Task: estimate the LAK on r2SCAN geometries result for an O atom (bonded to 3 In and 1 Ga; 2.71 Å from the defect) at an O vacancy holding one H (charge -1; as H on metal; the missing O was bonded to 3 In and 1 Ga; nearest metals In at 1.6 Å, In at 1.8 Å, In at 2.2 Å, Zn at 3.5 Å and Ga at 3.6 Å) in InGaZnO4 (amorphous) (remark: such values missed their lab check; a learned potential made the glass; metals trap two of the electrons, and in HSE06 such forms are almost never as stable as charge +1).
Answer: quadrupole coupling C_Q of ¹⁷O 4.67 MHz

Task: estimate the transition-state theory on r2SCAN+rVV10 result for the reaction SiMe2(NMe2)2 → SiMe2(NMe2)* + NMe2* (SiMe2(NMe2)2 = bis(dimethylamino)dimethylsilane) on hydroxylated (-111) surface of monoclinic ZrO2, with 4.5 bridging OH groups per nm² (1.33 nm² cell, gas at 10 Pa) (remark: this method missed its lab check on sticking probabilities; a lower path may exist; includes a rearrangement of the surface; with estimated vibrations).
Answer: log10 of the prefactor of the reaction from the adsorbed state in s⁻¹ (250 °C) 13.6 and log10 of the rate constant of the reaction from the adsorbed state in s⁻¹ (250 °C) -3.0

Q: What does ωB97M-V//ωB97X-D3(BJ) give for gaseous ZrF2(OH) (name: difluoro(hydroxo)zirconium) (remark: not checked against measurements)?
A: The vertical ionization energy is 7.56 eV, the adiabatic ionization energy is 7.31 eV, the vertical electron affinity is 0.63 eV, the adiabatic electron affinity is 0.72 eV and the anion vertical detachment energy is 1.01 eV.

Task: estimate the r2SCAN+rVV10 result for the reaction Si-O + HF → Si-F + H-O of one molecule with one Si-O bond in amorphous SiOₓ with x = 1.75 (modelled as Si40O70) (at one 1.62 Å bond picked as typical, with the attacked Si bonded to 4 O, and the leaving O to 2 Si at an angle of 125° to the bond) (remark: this method missed its lab check on reaction energies; the glass is a bond-switching model; the attacked bond doesn't fully break).
Answer: free energy of reaction (each gas at 1 bar, 25 °C) 0.77 eV, free energy of reaction (each gas at 1 bar, 400 °C) 1.34 eV and free energy of reaction (each gas at 1 bar, 900 °C) 2.08 eV

Task: estimate the LC-ωPBE-D3(BJ)/SMD//B3LYP-D4 result for the Si-Si bond-breaking attack of HF2⁻(aq) on the SiH2(OH)-SiF3 cluster model of silicon (3 further explicit waters, etchant at 1 mol/L, an alternative to the lowest path found, associative path) (remark: this method missed its lab check).
Answer: Gibbs energy barrier at 25 °C (largest rise from the reactants or any minimum reached first) 41.8 kJ/mol

Task: estimate the ωB97M-V//ωB97X-D3(BJ) result for the gas-phase dissociation C2H5Cl⁻ (in loosely held pieces) → CH2Cl + CH3⁻ (parent molecule: chloroethane) (remark: not checked against measurements).
Answer: dissociation energy at 0 K 3.90 eV

Task: estimate the ωB97X-D3(BJ) result for gaseous MgBr(OH) (name: bromo(hydroxo)magnesium).
Answer: Mg-Br distance 2.319 Å, Mg-O distance 1.752 Å and Br-Mg-O angle 180 degrees

Q: What does PBE0-D3(BJ) give for the gas-phase reaction AsH2(OiPr) → AsH2(OH) + propene?
A: The magnitude of the transition state's imaginary frequency is 1664 cm-1, the C-H distance in the transition state (breaking bond) is 1.337 Å, the O-C distance in the transition state (breaking bond) is 2.005 Å and the O-H distance in the transition state (forming bond) is 1.296 Å.

Task: estimate the r2SCAN+rVV10 result for the reaction O-H* + MoOCl4 → O-MoOCl3* + HCl at a full inhibitor layer of ethanol (bound by EtOH + OH* → C2H5O* + H2O; 5.4 per nm²) on a-Al2O3 with an OH site density of 7.2 sites/nm² (1.11 nm² cell) (remark: an unconfirmed saddle; one patch of a glass that a learned potential made; the slab has a lower form).
Answer: Bader charge of the reacting O atom at the transition state -1.11 e, Bader charge of the reacting H atom at the transition state 0.51 e, Bader charge of the reacting Mo atom at the transition state 2.50 e and Bader charge of the reacting Cl atom at the transition state -0.61 e

Task: estimate the HSE result for H interstitial near the amorphous Al2O3/amorphous InGa3Zn2O8 interface (0.1 Å into the amorphous InGa3Zn2O8 from interface 2, bonded to 1 O at charge +1, bonded to 1 Ga + 1 In at charge -1, Fermi level at the VBM of amorphous InGa3Zn2O8, against H2 molecules) (remark: one site in one model; includes a wider rearrangement of the stack; not checked against measurements).
Answer: formation energy (charge +1) -3.54 eV

Task: estimate the PBE0-D3(BJ)/SMD//B3LYP-D4 result for the aqueous cleavage of the Si-O bond of Si(CH(CH3)2)(OH)2-OSiH3 (a cluster model of a low-k film or a silane's monolayer) by water (helped by H3PO4) (3 further explicit waters, etchant at 1 mol/L, associative path) (remark: this method missed its lab check).
Answer: Gibbs energy of the reactant complex relative to the separated reactants (25 °C) 6.1 kJ/mol, Gibbs energy of the first transition state relative to the separated reactants (Si-O forms and H transfer, 25 °C) 98.0 kJ/mol, Gibbs energy of the intermediate relative to the separated reactants (adduct, 25 °C) 97.3 kJ/mol and Gibbs energy of the product complex relative to the separated reactants (25 °C) 37.1 kJ/mol

Q: What does PBE0-D3(BJ) give for the gas-phase reaction Ba(thd)2 → Ba(thd) + thd (thd: 2,2,6,6-tetramethyl-3,5-heptanedionato)?
A: The Ba-O distance to the leaving ligand in the reactant is 2.527 Å, the total Wiberg-Mayer bond order to the leaving ligand is 0.25, the Bader charge on the leaving ligand in the reactant is -0.86 e and the electronic dissociation energy to unrelaxed fragments is 519 kJ/mol.